Calculated properties

According to r2SCAN, Th3CoPd2 [P21/m] has a magnetic moment of 0.00 μB per atom. According to HSE06, ZnAlSbTe [Pmm2] has a calculated band gap of 1.32 eV. According to a fit to the RPA's screening (on r2SCAN's bands), BaZnOSe [Cmcm] has an inverse range of the screening of 1.29 Å⁻¹. At the r2SCAN level, Nb2N3 [Pnma] shows a formation energy of -1.13 eV per atom. According to r2SCAN, with independent particles, Ca2Co4Ge3P [P4mm] has a film's extinction coefficient k at 365 nm of 2.34 and a film's refractive index n at 365 nm of 2.46. According to Boltzmann equation in the hybrid HSE06, BaYCuS3 [Cmcm] has a share of the lattice thermal conductivity that is tunnelling between modes at 300 K by the Boltzmann equation in HSE06 of 5.80 %, a ratio of the best direction's lattice thermal conductivity to the worst's at 300 K by the Boltzmann equation in HSE06 of 1.99, a lattice thermal conductivity in its worst direction at 300 K by the Boltzmann equation in HSE06 of 1.76 W/(m K), a mean width of the phonons, as a share of their frequency, at 300 K by the Boltzmann equation in HSE06 of 2.41 %, a mean lattice thermal conductivity at 300 K by the Boltzmann equation in HSE06 of 2.37 W/(m K) and a mean lattice thermal conductivity in HSE06 at 300 K in grains of 50 nm of 1.6 W/(m K). According to r2SCAN, NbIrGe [Pnma] has a shear modulus of 103 GPa and a Young's modulus of 271 GPa. At the a photodiode's simulation (drift-diffusion, with HSE06's gap and AMSET on r2SCAN's bands) level, NbICl3 [Immm] shows a photodiode bandwidth of 0.10 GHz, a bandwidth-efficiency product of 0.10 GHz, a saturation current density of 3.4 A/cm² and a quantum efficiency at 355 nm of 100 %.